[r²SCAN on HSE06 geometries] zinc-blende GaAs in F-43m, N_{As}-H_{i}, charge 0, spin 1/2, about C3v symmetry, nucleus: As with 4 Ga at 2.45 Å, 6.08 Å from the atom with the most spin, mean of 3 alike (remark: the isotropic part lacks core polarization; in a test radical the isotropic part was over 25% off the all-electron value): isotropic ⁷⁵As hyperfine coupling a = 58.2 MHz, axial ⁷⁵As hyperfine coupling b (A∥ = a + 2b) = 6.54 MHz